Computed values

[r2SCAN with HSE06 band edges] Ba2VN3 in Cmce, vanadium self-interstitial (remark: further charges may be stable): transition level above valence band (+5/+3) = 0.88 eV, transition level below conduction band (+5/+3) = 1.52 eV, transition level above valence band (+3/+2) = 1.23 eV, transition level below conduction band (+3/+2) = 1.17 eV
[r2SCAN] AlCr2Se4 in Fd-3m, (100)-oriented surface, Al-terminated, with Cr2Se4 beneath: work function = 4.67 eV
[r2SCAN with HSE06 band edges] Ba4Ga2O7 in P21/c, interstitial Ga, in the growth that favours it most: formation energy with Fermi level at valence band top (charge -3) = 15.99 eV
[HSE06] ordered ZnSe0.75S0.25 in P-43m, point defect Se_Zn (remark: further charges may be stable): transition level above valence band (+2/+1) = 0.24 eV, transition level below conduction band (+2/+1) = 2.34 eV, transition level above valence band (+1/0) = 0.55 eV, transition level below conduction band (+1/0) = 2.04 eV, transition level above valence band (0/-2) = 1.98 eV, transition level below conduction band (0/-2) = 0.60 eV
[r2SCAN with HSE06 band edges] Y2SiO5 in P21/c, F on O's site, site 4e at 0.11 0.12 0.94, in the growth that favours it most (remark: further charges may be stable): formation energy with Fermi level in mid gap = -0.43 eV
[r2SCAN] ErNiSi3 in Cmmm, (010)-oriented surface, terminated by 2 Si, with Ni beneath: outer atoms move out from slab middle (Si) = 0.22 Å
[HSE06] CuMnO2 in C2/m, (31-1) surface, ending in CuMnO2 over CuMnO2, from the bulk band edges: ionization energy = 5.23 eV
[r2SCAN with HSE06 band edges] Na2CaZrSi2O7F2 in P2_1/c, point defect V_Na, Wyckoff 4e, x = 0.11, y = 0.07, z = 0.12 (remark: further charges may be stable): zero phonon line (electron capture at charge 0) = 4.72 eV, relaxation energy (electron capture at charge 0) = 1.51 eV, mean phonon energy (electron capture at charge 0) = 79 meV, lower bound on the Huang Rhys factor (electron capture at charge 0) = 19.2, classical barrier to nonradiative capture (electron capture at charge 0) = 1.71 eV, emission peak if radiative (electron capture at charge 0) = 3.21 eV
[r2SCAN] rocksalt NaBr, point defect V_Br^{0}, charge state 0, unpaired electrons: 1 (remark: this method missed its lab check): formation energy (against half a free Br2 molecule) = 4.55 eV
[r2SCAN] Nb2B3 in Cmcm, dilute S impurity (remark: it replaces Nb): heat of solution at saturation = 3.99 eV, change of volume = 1.6 Å³ per solute atom
[r2SCAN] HfMn6Sn6 in P6/mmm, dilute Ge impurity (remark: it replaces Sn; with a chemical potential of 0.0 eV for the replaced atom): heat of solution from its element = -0.28 eV
[r2SCAN+rVV10] Sr2S in P4/nmm: volume = 36.3 Å³/atom